Calculated properties

Calculations on C22H18O8 in P-1 with r2SCAN+rVV10 yield a hole mass (at 14° from a) of 2.3 m_e and a hole mass (at 7° from b) of 3.1 m_e.